Q: What does harmonic transition-state theory on r2SCAN+rVV10//rev-vdW-DF2 give for the reaction RuCp2* → Ru(cyclo[CCHCHCHCH])(Cp)* + H* on Al-terminated RuAl(100) precovered with 22.3 Ru per nm² (in-plane cell area 1.61 nm²) (remark: the same calculation in rev-vdW-DF2 missed its lab check on clean surfaces' barriers; may include the slab's own magnetism; an adsorbate's ring lies on the surface, and has nearly left its metal; it may split as it lands; the program warned about an electronic state; the search may have missed a lower arrangement of the layer; may be too fast, as any rise to the separated fragments isn't counted)?
A: The log10(k_1/s⁻¹), forward step, T = 200 °C is 3.5, the log10(k_1/s⁻¹), forward step, T = 300 °C is 5.2 and the log10(k_1/s⁻¹), forward step, T = 400 °C is 6.5.

Q: What does harmonic transition-state theory on r2SCAN+rVV10//rev-vdW-DF2 give for splitting of CHCCHCHC* into co-products CCHCHC* and CH* on the (111) face of platinum (remark: the same calculation in rev-vdW-DF2 missed its lab check on barriers; the saddle has no imaginary mode on a rigid slab)?
A: The log10(k_1/s⁻¹), forward step, T = 200 °C is -0.1, the log10(k_1/s⁻¹), forward step, T = 300 °C is 2.2, the log10(k_1/s⁻¹), forward step, T = 400 °C is 3.8 and the log10 of the site-normalized backward rate constant in s⁻¹ at unit coverages, 300 °C is -3.6.

Q: What does harmonic transition-state theory on rev-vdW-DF2 give for the reaction Ir(CH2CHCHCH2)(Cp)* → Ir(CH2CHCCH2)(Cp)* + H* on Ir(111) precovered with 1.9 (Cp) per nm² (in-plane cell area 1.61 nm²) (remark: this method missed its lab check on clean surfaces' barriers; the layer has a lower arrangement that the search missed; may be too fast, as any rise to the separated fragments isn't counted)?
A: The log10(k_1/s⁻¹), forward step, T = 200 °C is 10.8, the log10(k_1/s⁻¹), forward step, T = 300 °C is 11.1 and the log10(k_1/s⁻¹), forward step, T = 400 °C is 11.4.

Task: estimate the harmonic transition-state theory on rev-vdW-DF2 result for Al(CH₃)₃(ads) → Al(CH₃)₂(ads) + CH₃(ads) on Al₃Ti(110) (Al termination, F precoverage 15.0 nm⁻²) (in-plane cell area 1.4 nm²) (remark: this method missed its lab check on clean surfaces' barriers; the surface itself rearranges; the layer has a lower arrangement that the search missed; the saddle has no imaginary mode on a rigid slab; may include a further rebuilding of the surface; the saddle is mainly another motion than the bond's breaking).
Answer: log10(k_1/s⁻¹), forward step, T = 200 °C 4.8, log10(k_1/s⁻¹), forward step, T = 300 °C 5.9 and log10(k_1/s⁻¹), forward step, T = 400 °C 6.7

Q: What does harmonic transition-state theory on RPBE//rev-vdW-DF2 give for splitting of chemisorbed AlClI into adsorbed AlI and a chlorine adatom on Al-terminated Ni₂Al₃(10-11)?
A: The log10(k_1/s⁻¹), forward step, T = 200 °C is 9.3, the log10(k_1/s⁻¹), forward step, T = 300 °C is 9.8, the log10(k_1/s⁻¹), forward step, T = 400 °C is 10.1 and the log10 of the site-normalized backward rate constant in s⁻¹ at unit coverages, 300 °C is 5.2.

Q: What does harmonic transition-state theory on rev-vdW-DF2 give for the reaction MoHCp(CO)3* → MoCp(CO)3* + H* on Mo(110) precovered with 9.1 CO per nm² (in-plane cell area 1.75 nm²) (remark: this method missed its lab check on clean surfaces' barriers; may be too fast, as any rise to the separated fragments isn't counted)?
A: The log10(k_1/s⁻¹), forward step, T = 200 °C is 12.2, the log10(k_1/s⁻¹), forward step, T = 300 °C is 12.4 and the log10(k_1/s⁻¹), forward step, T = 400 °C is 12.5.

Q: What does harmonic transition-state theory on RPBE//rev-vdW-DF2 give for the dissociation of adsorbed Ru(acac)3 into adsorbed Ru(CH₃C(O)CHC(CH₂)O)(acac)2 and adsorbed H on Ru(10-11) (acac: acetylacetonate) (remark: close to its periodic image, so may depend on the cell's size)?
A: The log10(k_1/s⁻¹), forward step, T = 200 °C is 12.0, the log10(k_1/s⁻¹), forward step, T = 300 °C is 12.1, the log10(k_1/s⁻¹), forward step, T = 400 °C is 12.2, the log10 of the site-normalized backward rate constant in s⁻¹ at unit coverages, 300 °C is 6.2 and the log10 of the fraction of gas-phase collisions with the surface that lead to reaction at 300 °C is -4.4.

Q: What does harmonic transition-state theory on rev-vdW-DF2 give for the reaction CoH(PF₃)₄* → CoH(PF₃)₃* + PF₃* on Co/Si-terminated CoSi(100) precovered with 2.6 PF₃ per nm² (in-plane cell area 1.56 nm²) (remark: this method missed its lab check on clean surfaces' barriers; an earlier saddle may be higher; may be too fast, as any rise to the separated fragments isn't counted)?
A: The log10(k_1/s⁻¹), forward step, T = 200 °C is 12.1, the log10(k_1/s⁻¹), forward step, T = 300 °C is 12.2 and the log10(k_1/s⁻¹), forward step, T = 400 °C is 12.3.

Q: What does harmonic transition-state theory on r2SCAN+rVV10//rev-vdW-DF2 give for the reaction HCOOH* → COOH* + H* on Co(0001) (remark: the same calculation in rev-vdW-DF2 missed its lab check on barriers; the barrier may be far too high, as the path may not begin at the reactant's lowest pose; the saddle is mainly another motion than the bond's breaking)?
A: The log10(k_1/s⁻¹), forward step, T = 200 °C is 9.5, the log10(k_1/s⁻¹), forward step, T = 300 °C is 9.9, the log10(k_1/s⁻¹), forward step, T = 400 °C is 10.2, the log10 of the site-normalized backward rate constant in s⁻¹ at unit coverages, 300 °C is 5.0 and the log10 of the fraction of gas-phase collisions with the surface that lead to reaction at 300 °C is -0.2.

Task: estimate the harmonic transition-state theory on r2SCAN+rVV10//rev-vdW-DF2 result for the reaction WO2(C2H5)Cl* → WO2Cl* + C2H5* on W(110) (remark: the same calculation in rev-vdW-DF2 missed its lab check on barriers).
Answer: log10(k_1/s⁻¹), forward step, T = 200 °C 7.4, log10(k_1/s⁻¹), forward step, T = 300 °C 8.4, log10(k_1/s⁻¹), forward step, T = 400 °C 9.0 and log10 of the site-normalized backward rate constant in s⁻¹ at unit coverages, 300 °C 2.3

Task: estimate the harmonic transition-state theory on rev-vdW-DF2 result for the Rh(100)-mediated conversion of Rh(acac)(CO)* to Rh(CO)* and acac* (acac: acetylacetonate) (remark: this method missed its lab check on barriers).
Answer: log10(k_1/s⁻¹), forward step, T = 200 °C 4.2, log10(k_1/s⁻¹), forward step, T = 300 °C 5.7, log10(k_1/s⁻¹), forward step, T = 400 °C 6.7 and log10 of the site-normalized backward rate constant in s⁻¹ at unit coverages, 300 °C 8.6

Task: estimate the harmonic transition-state theory on rev-vdW-DF2 result for the reaction Al(CH3)* + H* → Al* + CH4* on Al/Cu-terminated θ-CuAl2(101) (remark: this method missed its lab check on barriers).
Answer: log₁₀(k_1/s⁻¹), forward step, per site with θ = 1 for each adsorbed reactant, T = 200 °C -4.3, log₁₀(k_1/s⁻¹), forward step, per site with θ = 1 for each adsorbed reactant, T = 300 °C -1.4, log₁₀(k_1/s⁻¹), forward step, per site with θ = 1 for each adsorbed reactant, T = 400 °C 0.8 and log10 of the site-normalized backward rate constant in s⁻¹ at unit coverages, 300 °C -2.9